Compound	Symmetry	Method	Remark	Energy of mixing from LiBiTi2O6 and LiBiHf2O6 in the R3 structure [meV/atom]
BiHfLiO₆Ti	R3	PBEsol	doubtful: the cell and its end members may not have kept one structure	10.39